First-principles data

Within HSE06, K2Se2O5 in P1 is found to have a computed Eg^dir of 5.17 eV and a computed Eg (with SOC) of 4.86 eV.
RbPtPaTe3 in Cmcm was studied in HSE06, where its computed Eg^dir equals 0.95 eV, its computed Eg (with SOC) equals 0.87 eV and its computed min. direct gap (incl. SOC) equals 0.96 eV.
AgPbH2Cl8 in P-1 was studied in HSE06, where its computed Eg^dir equals 1.71 eV and its computed Eg (with SOC) equals 1.69 eV.
Within HSE06, C6H6CuN5 in Pmmn is found to have a computed Eg^dir of 4.81 eV and a computed Eg (with SOC) of 4.80 eV.
Within HSE06, CaAgAs in P2_1/m is found to have a computed Eg^dir of 0.10 eV, a computed Eg (with SOC) of 0.09 eV and a computed min. direct gap (incl. SOC) of 0.09 eV.
KYGeCl6 in P-31c was studied in HSE06, where its computed Eg^dir equals 5.17 eV and its computed Eg (with SOC) equals 5.11 eV.
Within HSE06, K2Sn(NH2)6 in R-3 is found to have a computed Eg^dir of 3.84 eV, a computed Eg (with SOC) of 3.84 eV and a computed min. direct gap (incl. SOC) of 3.84 eV.
C10H16MnO9S in P21 was studied in HSE06, where its computed Eg^dir equals 4.41 eV.